Computed values

[RPBE//r2SCAN+rVV10] Ge(111), each top Ge atom capped by one H, after adsorption of 0.8 HF nm⁻², reaction HF(g) → HF(surface, split or whole), cell area 1.25 nm² (remark: r2SCAN+rVV10 missed its lab check on metals; a rebuilt layer, which a real surface needn't reach): cumulative average reaction energy up to this coverage, starting from zero = 0.46 eV
[LAK on r2SCAN geometries] amorphous In-Ga oxide (In:Ga = 1:2), Ga atom (bonded to 4 O; 3.38 Å from the defect) at an O vacancy (charge 0; the missing O was bonded to 1 In and 2 Ga; nearest metals Ga at 1.7 Å, In at 1.8 Å, Ga at 2.4 Å, Ga at 3.4 Å and Ga at 3.4 Å) (remark: such values missed their lab check; a learned potential made the glass; it may ionize in a larger cell; the sign means little, as η is near 1): ⁷¹Ga quadrupole coupling C_Q (eQV_zz/h) = -13.9 MHz
[HSE06-D3(BJ)//r2SCAN+rVV10] fluorinated α-Al2O3(0001), θ(F) = 10.2 nm⁻², reaction Al(CH3CN)2* + 3 F* → Al vacancy + AlF3(CH3CN)2(g) at a top Al atom (originally bonded to 3 F and 3 O), 1.37 nm² cell of a rebuilt version of the surface (remark: not checked against measurements; a state may be metastable; the surface has many rebuilt forms, and lower ones may exist): desorption energy (E_des) of the etch product = 5.77 eV
[DFT (r2SCAN)] monoclinic ZrO2, Ta-on-Zr substitution adjacent to a vacancy on the O sublattice, charge-state-specific ground-state geometry (remark: not checked against measurements): relaxation volume for q = -1, E_F at the VBM = -4.0 Å³, relaxation volume in charge state -1 with the Fermi level at the conduction band minimum = -4.1 Å³, slope of defect formation energy vs. (001) biaxial tensile strain, charge state -1, Fermi level at VBM = -18 meV/%, first derivative of the defect formation energy with respect to tensile strain, [100] uniaxial stress, q = -1, Fermi level pinned at the top of the valence band = -17 meV/%
[r2SCAN with half a core hole] amorphous In-Zn oxide (In:Zn = 1:5), O atom (neighbours Zn at 1.95 Å (which has 4 O), Zn at 1.99 Å (4 O), Zn at 1.99 Å (4 O), Zn at 2.05 Å (5 O)), defect-free, quenched sample 5, 1 eV broadening, energy scale calibrated to ZnO's measured peak (remark: such values missed their lab check; a learned potential made the glass): onset energy of the oxygen K-edge NEXAFS spectrum at the 0.25 Mb level = 532.00 eV, O K-edge XAS intensity-weighted average energy (IWAE, 528–548 eV) = 539.06 eV, photon energy of the 1st of 4 absorption maxima at the oxygen K edge = 535.1 eV, absorption peak position E_peak at the O K edge (peak 2 of 4) = 537.5 eV, photon energy at the 3rd of 4 O K-edge absorption maxima = 543.8 eV, O K-edge XANES peak energy (peak 4 of 4) = 547.0 eV
[LC-ωPBE-D3(BJ)/SMD//B3LYP-D4 with no outer waters] the aqueous conversion of [MoO2(C6H4O2)2]²⁻ (distorted octahedral, singlet, ligand bound by 4 phenolic O) to [MoO2(C6H4O2)(C6H5O2)(OH)]²⁻ (octahedral, singlet, ligand bound by 3 phenolic O, protonated at phenolic O), balanced by liquid water; ligand, in any protonation state: catecholate (remark: not checked against measurements): ΔG⦵ at 25 °C = 32.4 kJ mol⁻¹
[PBEsol ΔSCF on r2SCAN+rVV10 geometries] bare hexagonal La2O3(0001) surface, surface O atom (bonded to 3 La, and to C of the adsorbate; 0.4 Å above the adsorbate-free surface's top heavy atom) beside intact adsorbed acetylacetone (enol), coverage 0.83 × 10¹⁴ cm⁻² (remark: its lab check passed, but had no case like this; at best metastable, as a reacted form is lower; a little less sure, as it converged slowly): O 1s core-level binding energy (CLBE, from the surface's pre-adsorption vacuum level, aligned to one measured peak) = 535.33 eV
[RPBE//r2SCAN+rVV10] a-InGaZnO4 slab with a surface OH concentration of 6.9 per nm², reaction OH* + HCOOH → O2CH* + H2O (surface group's replacement), simulation cell of area 1.16 nm² (remark: not checked against measurements; a more strongly bound state lies off this path; one patch of a glass that a learned potential made; the gas binds more strongly elsewhere, from where a barrier would be higher): initial-state adsorption energy ΔE_ads (negative if energetically favourable) = -0.41 eV